Calculated properties

Compound, Space group, Theory, Electron effective mass [m_e]
sulvanite Cu3NbSe4, P-43m, DFT-PBEsol, 1.05